DFT results

TaNbMo6 (P4/mmm) by DFT-r2SCAN → elastic constant (C11) 391 GPa, elastic constant (C12) 218 GPa, elastic constant (C13) 153 GPa, elastic constant (C33) 458 GPa, elastic constant (C44) 88.8 GPa, elastic constant (C66) 153 GPa
SmCo2In (Pmma, no. 51) by DFT-r2SCAN → resistivity times mean free path along worst axis 41.2 ×10⁻¹⁶ Ω m²
CsTiPo2 (C2/c, no. 15) by r2SCAN+rVV10 → mean Bader charge (Cs) 0.77 e, mean Bader charge (Ti) 1.29 e, mean Bader charge (Po) -1.03 e
YbAgBi (P63mc, no. 186) by r2SCAN+rVV10 → volume 25.4 Å³ per atom
Zr3Co2Zn3 (P-62m, no. 189) by DFT-r2SCAN → largest spin moment within a sphere 0.91 μB, mean spin splitting in the top 1 eV of filled states 0.022 eV, mean spin splitting in the bottom 1 eV of empty states 0.016 eV, largest spin polarisation of a current 0.0 %, best other order less best altermagnet 4.5 meV per magnetic atom
Zn7Ga6 (R-3m, no. 166) by DFT-r2SCAN → density 6.85 g/cm³
C4H14O8P2Zn (C2/c, no. 15) by r2SCAN+rVV10 → bulk modulus 20 GPa
Mo3MnB3 (Cmcm) by DFT-r2SCAN → mean Bader charge (Mo) 0.73 e, mean Bader charge (Mn) 0.33 e, mean Bader charge (B) -0.84 e